When the (211) surface plane of zinc-blende boron phosphide is calculated with r2SCAN (remark: may be polar), the surface formation energy is 2.5 J m-2.

We ran r2SCAN+rVV10 on the (110) surface plane of rock-salt lead polonide and found that its surface formation energy is 0.4 J m-2.